Computed values

Q: What does PBEsol give for InPt2 (P6_3/mmc) (-2% (0001) biaxial strain)?
A: The calculated band gap is 0.0 eV.

Q: What does HSE06+D3 give for CH5NS2 (Pc) (at p = 4 GPa)?
A: The calculated band gap is 2.2 eV.

Task: estimate the PBEsol result for Bi2TeO6 (Aea2) (+1.5% equibiaxial strain in (001), other strain components zero).
Answer: electron effective mass 0.46 m_e

Q: What does PBEsol give for B5PAs2Sb2 (I-4m2)?
A: The volume is 15 Å3/atom.